Computed values

rock-salt manganese sulfide, (001)-oriented surface, d_slab = 15.3 Å by PBE (remark: not the ground state) → E_vac − EF 4.06 eV
WMo2Si6 (space group C222), (001)-oriented surface, d_slab = 19.8 Å by r2SCAN → E_vac − EF 4.14 eV
Zr2TiSnO8 (space group I-4m2) by PBE → me* 0.78 mₑ
Ag9GaSn2 (space group P-3m1) by PET-MAD-S 1.6 (machine-learned potential) → transverse acoustic velocity vT in polycrystalline form 1.244 km s⁻¹, elastic Debye temperature θD 158.9 K